the hafnium zirconium titanium oxide HfZrTi2O8 (space group C2/m, monoclinic) (biaxially strained by +1% in the (100) plane, cell otherwise fixed) was studied in SevenNet-0+D3(BJ) (machine-learned potential), where its energy relative to the unstrained cell equals 3.554 meV/atom and its mean in-plane stress, positive in tension equals 4.777 GPa.